Calculated properties

Task: estimate the r2SCAN+rVV10 result for LaNiIn (P-62m).
Answer: density 7.86 g/cm³, energy above competing phases 38 meV/atom, cohesive energy 4.43 eV/atom and states at Fermi level 0.92 per eV per atom

Task: estimate the Boltzmann equation in r2SCAN+U result for BaW2O6 (C2/m) (temperature: 300).
Answer: mean width of the phonons, as a share of their frequency, at 300 K by the Boltzmann equation in r2SCAN+U 2.29 % and share of the lattice thermal conductivity that is tunnelling between modes at 300 K by the Boltzmann equation in r2SCAN+U 6.09 %

Q: What does the study of a defect (r2SCAN, against HSE06's band edges) give for a Fe_{Ge} center in GeIn2N4Zn (I-42m, No. 121)?
A: The defect's formation energy in mid-gap, under the growth that favours it is 0.92 eV.

Task: estimate the r2SCAN+U result for Fe10O20Pb3Sn (C2/m, No. 12).
Answer: magnetic moment 0.00 μB/atom